Calculations on tetragonal (P42/nmc) HfO2 with La on 6.25% of the cation sites, Y on 6.25% of the cation sites and compensating vacancies on 3.12% of the O sites (stress-free, one quasi-random Hf28La2Y2O62 cell) with r2SCAN meta-GGA (remark: the same calculation in r2SCAN+rVV10 missed its lab check; the tetragonal cell is distorted, and is tetragonal only on average) yield an energy relative to the polar orthorhombic Pca2_1 phase of 2.2 meV per formula unit.
Calculations on t-phase Hf0.5Zr0.5O2 (P42/nmc) with 12.5% Sb (cation-site basis) and 3.12% compensating O vacancies (O-site basis) (stress-free, Hf14Zr14Sb4O62 SQS supercell, one configuration) with r2SCAN meta-GGA (remark: the same calculation in r2SCAN+rVV10 missed its lab check; the tetragonal cell is distorted, and is tetragonal only on average) yield an energy relative to the polar orthorhombic Pca2_1 phase of -11.5 meV per formula unit.
With HSE06 on r²SCAN+rVV10 geometries, we obtain for monoclinic (P21/c) Hf0.5Zr0.5O2 with B on 6.25% of the cation sites and compensating vacancies on 1.56% of the O sites (stress-free, one quasi-random Hf15Zr15B2O63 cell) (remark: not checked against measurements) an energy relative to the polar orthorhombic Pca2_1 phase of -69.4 meV per formula unit.
With r²SCAN+rVV10, we obtain for monoclinic (P21/c) ZrO2 with Sn on 6.25% of the cation sites (stress-free, one quasi-random Zr30Sn2O64 cell) (remark: not checked against measurements) an energy relative to the polar orthorhombic Pca2_1 phase of -29.9 meV per formula unit.